Simulation summary

r²SCAN+rVV10 gives KAcSnS3 (space group P21/m) an enthalpy of formation of -1.56 eV per atom.

r²SCAN+U predicts that rhombohedral bismuth ferrite (space group R3c) has an enthalpy of formation of -1.53 eV per atom.

r2SCAN gives the (100) facet of cubic tungsten (W) (space group Pm-3n) (W termination above 3 W) a vacuum work function of 4.27 eV. When W (Im-3m) is measured, the work function is 4.65 eV (single crystal, (100) face, clean surface).

r2SCAN gives trigonal Mg3Ta6O11(01-11) (space group P-3m1) (half a layer of Mg termination above Ta4O5, from the bulk band edges) a valence band maximum below the vacuum level of 4.03 eV.